With vdW-DF-cx, we obtain for an atomically thin sheet of MgI2 (+0.8% uniaxial strain in its plane, at right angles to a shortest lattice vector) a lowest optical phonon frequency at Γ (imaginary shown as negative) of 62.07 cm⁻¹.
With GGA-PBE, we obtain for orthorhombic perovskite BaTiO3 (+4.5% uniaxial strain along [100], other dimensions held) (remark: doubtful) a directionally averaged hole effective mass (harmonic mean) of 1.449 m₀.
With GGA-PBEsol, we obtain for hexagonal In2ScAlO6 [P-6m2, No. 187] a ΔHf of -2.43 eV atom⁻¹.
Calculations on monoclinic Pb3Sn2S5 [C2/m, No. 12] (+3.38% shear strain between [100] and [010]) with r²SCAN (remark: doubtful: the cells may differ in a second way, such as a distortion that only some of them made, so their differences needn't come from the stated change) yield a distance from tin to the closest atom in its first coordination shell of 2.634 Å.
Calculations on In2Ga4AlP7 [Imm2] with r²SCAN yield a directionally averaged hole effective mass (harmonic mean) of 0.282 m₀.
Calculations on AlBSb2 [C2/m] with r²SCAN yield an electronic DOS in a window of about ±0.2 eV centered on the Fermi energy of 0.091 states/eV per atom.
Calculations on trigonal ordered HgS0.5Se0.5 [P3m1, No. 156] (-2% biaxial strain in the (0001) plane) with LDA yield an average volume per atom of 25.8 A^3/atom.
Calculations on monoclinic ordered PdNiGe0.5Si1.5 [Pm, No. 6] (+3% biaxial strain in the (001) plane) with SevenNet-l3i5 (machine-learned potential) yield an energy difference ΔE with respect to the unstrained lattice of 11.30 meV atom⁻¹ and an average of the two in-plane principal stresses (tension taken as positive) of 4.245 GPa.
With RPBE, we obtain for Mn2PtNi [Pmmm] (remark: doubtful) an electronic DOS in a window of about ±0.2 eV centered on the Fermi energy of 1.483 states/eV per atom and a mean Fermi velocity ⟨vF⟩ of 1.959 10⁵ m/s.
Calculations on hexagonal RuAs [P63/mmc, No. 194] with MACE-MPA-0 (machine-learned potential) yield a total energy with respect to the Pnma structure of 131.8 meV atom⁻¹.
With GGA-PBE, we obtain for an atomically thin sheet of ZrSnTe4 a work function Φ of 5.27 eV.
Calculations on rhombohedral NaNdS2 [R-3m, No. 166] (-0.5% biaxial strain in the (0001) plane) with PET-OMat-S+D3(BJ) (machine-learned potential) yield a lowest optical phonon frequency at Γ (imaginary shown as negative) of 122.3 cm⁻¹.
Calculations on an atomically thin sheet of InB2N3 (+0.75% uniaxial strain in its plane, at right angles to a shortest lattice vector) with LDA yield a nearest-neighbor distance averaged over all atoms of 1.553 Å, a thickness d from the bottommost to the topmost atom of 0.000 Å, a distance from indium to the closest atom in its first coordination shell of 2.006 Å, a longest center-to-vertex distance in the In coordination polyhedron of 2.007 Å and a resulting in-plane strain in the transverse direction of -0.306 %.
With rSCAN, we obtain for rhombohedral ordered Mg0.2Zn0.8S0.6Se0.4 [R3m, No. 160] (-0.8% biaxial strain in the (0001) plane) a directionally averaged hole effective mass (harmonic mean) of 0.418 m₀.
Calculations on cubic CdTe with GGA-PBE yield a theoretical minimum direct band gap of 0.585 eV. When it is measured, the band gap is 1.4 eV (zincblende).
With r²SCAN, we obtain for monoclinic ordered Si0.875Ge0.125 [Cm, No. 8] an average volume per atom of 20.4 A^3/atom.
With r²SCAN, we obtain for PbSiCSn [P3m1] an electronic DOS in a window of about ±0.4 eV centered on the Fermi energy of 0.308 states/eV per atom.
With GGA-PBE, we obtain for orthorhombic InBAsSb [Pmm2, No. 25] (remark: without LO-TO splitting) a highest-frequency Γ mode without LO–TO splitting of 616 cm⁻¹.
With MEAM (force field), we obtain for Ti3Ni3Al2 [Pm] (-1% biaxial strain in the (001) plane) an average volume per atom of 13.7 A^3/atom.
With GGA-PBEsol, we obtain for cubic NdVO3 [Pm-3m, No. 221] (at 3 GPa) a theoretical Eg of 0.00 eV.
With GGA-PBEsol, we obtain for tetragonal Fe7CoNi6 [P4/mmm, No. 123] (+1.2% uniaxial strain along [001]) a mean strain normal to the load axis of -0.465 %.
Calculations on monoclinic Sr2TeO5 [C2/c, No. 15] with LAK (remark: doubtful: it includes the strain energy of another functional's geometry) yield a ΔHf of -2.41 eV atom⁻¹.
With GGA-PBE, we obtain for trigonal Mo4AlCP2 [P-3m1, No. 164] a theoretical Eg of 0.00 eV.
With LDA, we obtain for B2 TiRu [Pm-3m, No. 221] an electronic DOS in a window of about ±0.2 eV centered on the Fermi energy of 0.262 states/eV per atom, a mean Fermi velocity ⟨vF⟩ of 7.491 10⁵ m/s, a VRH shear modulus G of 118.4 GPa, a Young's modulus E in the Hill approximation of 306.6 GPa, an elastic modulus C11 of 470.1 GPa and an elastic modulus C12 of 138.4 GPa.
Calculations on cubic SrSnO3 [Pm-3m, No. 221] (at 20 GPa) with LDA yield a static relative permittivity of 32.0. Experimentally, SrSnO3 (Pnma) at ambient pressure has a static permittivity of 12 (ceramic).
With GGA-PBE, we obtain for trigonal ordered Cd0.5Zn0.5S [P3m1, No. 156] (-2% biaxial strain in the (11-20) plane) (remark: without LO-TO splitting) a highest-frequency Γ mode without LO–TO splitting of 318 cm⁻¹.
Calculations on Y2ScInN4 [P2/m] (-2.4% biaxial strain in the (001) plane) with LDA yield a directionally averaged hole effective mass (harmonic mean) of 0.423 m₀, an energy difference ΔE with respect to the unstrained lattice of 19.89 meV atom⁻¹ and an average of the two in-plane principal stresses (tension taken as positive) of -10.74 GPa.
Calculations on InGa2N3 [Cm] with GFN1-xTB (tight binding) yield an average volume per atom of 14.2 A^3/atom.
With PET-MAD-S 1.6 (machine-learned potential), we obtain for rhombohedral ordered Si0.5Ge0.25Sn0.25 [R3m, No. 160] a lowest optical phonon frequency at Γ (imaginary shown as negative) of 62.54 cm⁻¹.
Calculations on 3C-SiC with LDA (remark: doubtful: it includes the strain energy of another functional's geometry) yield a total energy with respect to the P3m1 structure of -0.31 meV atom⁻¹.
Calculations on an atomically thin sheet of ordered Hf0.5Zr0.5Sn2S6 (+2% uniaxial strain along a shortest lattice vector) with GGA-PBE yield a resulting in-plane strain in the transverse direction of -0.529 %.
With GGA-PBEsol, we obtain for orthorhombic CaPtGa [Pnma, No. 62] (-1% uniaxial strain along [100]) an electronic DOS in a window of about ±0.4 eV centered on the Fermi energy of 0.522 states/eV per atom, an energy difference ΔE with respect to the unstrained lattice of 0.469 meV atom⁻¹ and a uniaxial normal stress (compression negative) of -0.849 GPa.